Simulation summary

r²SCAN with HSE06 band edges predicts that Te on Zn's site in Zn2TeS in Cm (site 2a at 0.23 0 0.75) has a transition level above valence band (-1/-2) of 1.68 eV and a transition level below conduction band (-1/-2) of 0.42 eV.

r²SCAN+rVV10 with HSE06 band edges predicts that a native Sc interstitial ($\mathrm{Sc_{i}}$) in I3 Sc1 in R$\bar{3}$, rhombohedral (remark: further charges may be stable) has a transition level above valence band (+3/+2) of 1.40 eV, a transition level below conduction band (+3/+2) of 1.64 eV, a transition level above valence band (+2/+1) of 1.97 eV, a transition level below conduction band (+2/+1) of 1.07 eV, a transition level above valence band (+1/0) of 2.31 eV and a transition level below conduction band (+1/0) of 0.73 eV.